Calculated properties

In3AuSn intermetallic (Cm) by DFT (LDA) -> density of states within about 0.2 eV of the Fermi energy 0.475 states/eV per atom
Ti3Nb intermetallic (Imm2), -3% (100) biaxial strain by DFT (LDA) -> density of states within about 0.2 eV of the Fermi energy 1.282 states/eV per atom, average electron speed at the Fermi level 2.760 10⁵ m/s
tantalum titanium nitride (TaTiN) (P4/nmm), -0.5% (100) biaxial strain by DFT (r2SCAN) -> density of states within about 0.2 eV of the Fermi energy 0.798 states/eV per atom, strain energy per atom 0.692 meV per atom, average in-plane stress (σ_xx + σ_yy)/2 (tensile > 0) -1.747 GPa
C11b Cr2Al (I4/mmm), +2% uniaxial strain along [110] by DFT-PBEsol -> density of states within about 0.2 eV of the Fermi energy 0.845 states/eV per atom, average electron speed at the Fermi level 2.714 10⁵ m/s, strain energy per atom 4.750 meV per atom, uniaxial stress (+ tensile, − compressive) 6.264 GPa
CoNi2Sn6 intermetallic (I4/mmm) by TPSS -> density of states within about 0.2 eV of the Fermi energy 0.400 states/eV per atom
copper lead tin sulfide (Cu2PbSnS5) (P3m1) by rev-vdW-DF2 -> density of states within about 0.2 eV of the Fermi energy 0.697 states/eV per atom
strontium lead ruthenium oxide (SrPbRu2O6) (I-42m) by DFT (r2SCAN) -> density of states within about 0.2 eV of the Fermi energy 0.286 states/eV per atom, spin polarisation of the electronic states near the Fermi level -74.28 %, highest spin moment of any atom 1.388 μB
MnRuCo2Ge2 (P-3m1) by DFT-PBE -> density of states within about 0.2 eV of the Fermi energy 0.439 states/eV per atom, spin polarisation of the electronic states near the Fermi level 73.44 %, highest spin moment of any atom 3.018 μB
Nb2CP MAX phase by DFT-PBEsol -> density of states within about 0.2 eV of the Fermi energy 0.321 states/eV per atom
TiVCl6 (P-31m), -1.6% uniaxial strain along [0001] by PBE+D3(BJ) -> density of states within about 0.2 eV of the Fermi energy 0.678 states/eV per atom, spin polarisation of the electronic states near the Fermi level 75.50 %, highest spin moment of any atom 1.829 μB, uniaxial stress (+ tensile, − compressive) -1.351 GPa
zinc germanide (Zn3Ge2) (P4/mbm), constrained to the Hf3Ge2 lattice by DFT-PBE (remark: doubtful) -> density of states within about 0.2 eV of the Fermi energy 0.456 states/eV per atom
tin indium telluride (SnIn2Te4) (I-4m2) by DFT (r2SCAN) -> density of states within about 0.2 eV of the Fermi energy 0.384 states/eV per atom
niobium nitride (Nb4N3) (I4/mmm), constrained to the Mo4N3 lattice by DFT-PBE -> density of states within about 0.2 eV of the Fermi energy 0.349 states/eV per atom
CoAl3 (P-6m2) by DFT-PBE -> density of states within about 0.2 eV of the Fermi energy 0.595 states/eV per atom, average electron speed at the Fermi level 3.971 10⁵ m/s, spin polarisation of the electronic states near the Fermi level -12.18 %, highest spin moment of any atom 0.452 μB
Sc2Pd2Pb (P4/mbm) by LDA (VWN) -> density of states within about 0.2 eV of the Fermi energy 0.577 states/eV per atom
Ge4SiC3 (P3m1) by GFN1-xTB (tight binding) -> density of states within about 0.2 eV of the Fermi energy 0.345 states/eV per atom